Ge, S_Ge defect, at the measured lattice, charge 0, C3v symmetry, atom: the defect's S, with 3 Ge as neighbours
functional: r2SCAN
remark: the structure may be metastable in r2SCAN; may depend on the cell's size and k-points
single-atom (Einstein) wavenumber (stiffest axis, with all other atoms held): 268 cm-1
single-atom (Einstein) wavenumber (middle axis, with all other atoms held): 267 cm-1
single-atom (Einstein) wavenumber (softest axis, with all other atoms held): 100 cm-1

4H-SiC (P63mc), Mg on Si's site next to interstitial C, 4H polytype, charge +1, Cs symmetry, atom: the defect's C, with 3 C and 1 Mg as neighbours
functional: r2SCAN
single-atom (Einstein) wavenumber (stiffest axis, with all other atoms held): 857 cm-1
single-atom (Einstein) wavenumber (middle axis, with all other atoms held): 647 cm-1
single-atom (Einstein) wavenumber (softest axis, with all other atoms held): 548 cm-1

monoclinic HfO2 (P21/c, no. 14), Li_Hf defect, charge -3, C1 symmetry, atom: the defect's Li, with 4 O as neighbours
functional: RPBE at r2SCAN's lattice
single-atom (Einstein) wavenumber (stiffest axis, with all other atoms held): 385 cm-1

wurtzite AlN (P63mc), vacancy of N next to interstitial H, charge -2, Cs symmetry, atom: the defect's H, with 3 Al as neighbours
functional: r2SCAN
single-atom (Einstein) wavenumber (stiffest axis, with all other atoms held): 2103 cm-1
single-atom (Einstein) wavenumber (middle axis, with all other atoms held): 1418 cm-1
single-atom (Einstein) wavenumber (softest axis, with all other atoms held): 1145 cm-1

alpha-Al2O3 (R-3c, no. 167), P_Al defect, charge -4, C1 symmetry, atom: the defect's P, with 2 O and 2 Al as neighbours
functional: HSE06 at r2SCAN's lattice
single-atom (Einstein) wavenumber (stiffest axis, with all other atoms held): 479 cm-1

BN (F-43m, no. 216), C_N-V_B associate, charge -2, C3v symmetry, atom: the defect's C, with 3 B as neighbours
functional: PBEsol at r2SCAN's lattice
single-atom (Einstein) wavenumber (stiffest axis, with all other atoms held): 955 cm-1

C (Fd-3m, no. 227), F_C defect, charge -2, C1 symmetry, atom: the defect's F, with 1 C as neighbours
functional: PBEsol at r2SCAN's lattice
single-atom (Einstein) wavenumber (stiffest axis, with all other atoms held): 843 cm-1

rhombohedral perovskite AlLaO3, N_O-Si_Al associate, charge 0, C1 symmetry, atom: the defect's Si, with 1 N and 5 O as neighbours
functional: r2SCAN
single-atom (Einstein) wavenumber (stiffest axis, with all other atoms held): 511 cm-1
single-atom (Einstein) wavenumber (middle axis, with all other atoms held): 452 cm-1
single-atom (Einstein) wavenumber (softest axis, with all other atoms held): 448 cm-1

HfO4Zr (Pc, no. 7), Si_Hf-V_O associate, polar orthorhombic phase, Hf and Zr in alternate (001) planes, charge -2, at a 3-fold site of O, C1 symmetry, atom: the defect's Si, with 2 O, 1 Zr and 1 Hf as neighbours
functional: HSE06 at r2SCAN's lattice
single-atom (Einstein) wavenumber (stiffest axis, with all other atoms held): 475 cm-1